Q: What does DFT-HSE06 give for Ag$_4$Co (space group Ibam, #72)?
A: The total magnetic moment per atom is 0.4 μB/atom.

Task: estimate the SG4 result for Ba$_5$Ga$_5$Sn (space group P-6m2, #187).
Answer: average DOS within approximately ±0.4 eV of the Fermi level 0.432 states/eV per atom

Q: What does SevenNet-l3i5 (machine-learned potential) give for NdIrInGa$_4$ (space group P4/mmm, #123)?
A: The bulk modulus B is 89 GPa.

Task: estimate the DFT-r2SCAN result for Fe$_7$Ni$_2$ (space group P-31m, #162).
Answer: volumetric mass density 7.971 g/cm³, ⟨d$_{NN}$⟩ 2.491 Å, unit-cell parameter a 4.506 Å, cell parameter along the c axis 6.023 Å and avg. NN distance at the Fe site (12 neighbors) 2.557 Å

Task: estimate the rSCAN result for Ga$_4$AlAsP$_4$ (space group Imm2, #44) (+4.5% shear strain between [100] and [010]).
Answer: calculated energy gap 1.5 eV

Task: estimate the DFT-HSE06 result for ZnSnSe (space group R3m) (on the lattice of HgSnSe).
Answer: calculated energy gap 0.7 eV

Task: estimate the DFT-HSE06 result for InNbO4 (space group C2/c).
Answer: calculated smallest direct gap 3.980 eV and median energy of optical excitations 8.996 eV

Task: estimate the DFT-PBEsol result for ScNb$_3$C$_2$P$_2$ (space group P3m1, #156).
Answer: enthalpy of formation -1.0 eV atom⁻¹

Task: estimate the TASK result for C$_5$H$_8$O$_3$ (space group C2/c, #15) (remark: doubtful).
Answer: m$_h$* (harmonic average over directions) 3.267 m0

Task: estimate the DFT-r2SCAN result for CaAu$_4$In$_2$ (space group I4/mmm, #139).
Answer: V/N 21 Å3/atom

Q: What does r2SCAN+rVV10 give for Nb$_4$WSe$_{10}$ (space group R3m, #160) (-3% biaxial strain in the (0001) plane)?
A: The unit-cell parameter a is 3.328 Å, the cell parameter along the c axis is 97.63 Å, the volumetric mass density is 7.154 g/cm³, the ⟨d$_{NN}$⟩ is 2.565 Å, the shortest W nearest-neighbour distance is 2.534 Å and the longest W–neighbour distance in the first coordination sphere is 2.535 Å.

Task: estimate the SCAN+rVV10 result for Pb3SeO6 (space group R-3) (on the lattice of Ba3SeO6).
Answer: calculated energy gap 1.1 eV

Q: What does DFT (LDA) give for H2CdF4 (space group C2/m) (at 7.5 GPa) (remark: doubtful)?
A: The m$_h$* (harmonic average over directions) is 2.518 m0.

Q: What does DFT-r2SCAN give for BaCaNH (space group P6$_3$mc, #186)?
A: The m$_e$* is 2.90 m0.

Task: estimate the SevenNet-l3i5 (machine-learned potential) result for HfNb2Si3Ge3 (space group C2).
Answer: bulk modulus B 132 GPa

Q: What does PBEsol+DMFT give for Tl$_2$CrF$_6$ (space group P-3m1, #164)?
A: The largest local d moment surviving at long times in the paramagnet is 2.871 Bohr magnetons and the max. d-shell μ$_{inst}$ is 3.010 Bohr magnetons.

Q: What does CHGNet 0.3.0 (machine-learned potential) give for rhombohedral BiFeO$_3$ (space group R3c, #161) (+3.6% shear strain between [1-100] and [11-20])?
A: The strain energy is 1.850 meV atom⁻¹ and the tangential stress is 1.257 GPa.

Task: estimate the DFT-PBEsol result for CoPtAg2Al4 (space group P4mm) (remark: without LO-TO splitting).
Answer: highest optical phonon frequency at Γ 375 cm^-1

Task: estimate the PET-OMAD-S (machine-learned potential) result for Li2TlGaSe2Te2 (space group P1).
Answer: V/N 28 Å3/atom

Q: What does rev-vdW-DF2 give for TiZrVS6 (space group P3m1)?
A: The V/N is 19 Å3/atom.

Task: estimate the rev-vdW-DF2 result for pyrite-type RuS$_2$ (space group Pa-3, #205).
Answer: VRH shear modulus G 124.5 GPa, E$_{VRH}$ 303.5 GPa, single-crystal elastic constant C11 415.6 GPa, single-crystal elastic constant C12 61.79 GPa and single-crystal elastic constant C44 98.14 GPa

Q: What does DFT-r2SCAN give for Cu$_5$Sn (space group Cmmm, #65) (at 4 GPa)?
A: The unit-cell parameter a is 3.797 Å, the lattice constant b is 10.74 Å, the cell parameter along the c axis is 3.773 Å, the volumetric mass density is 9.416 g/cm³, the ⟨d$_{NN}$⟩ is 2.545 Å and the shortest Sn nearest-neighbour distance is 2.655 Å.

Q: What does r2SCAN+D3(BJ) give for InSb$_3$S$_2$Te$_4$ (space group Pm, #6) (+2% biaxial strain in the (001) plane, other dimensions held)?
A: The strain energy is 6.173 meV atom⁻¹ and the direction-averaged in-plane stress σ$_{ip}$ (positive for tension) is 1.624 GPa.

Task: estimate the rVV10 result for C$_{20}$H$_{12}$F$_2$N$_4$O$_4$ (space group C2/c, #15) (+0.5% biaxial strain in the (100) plane) (remark: doubtful).
Answer: m$_e$* 7.98 m0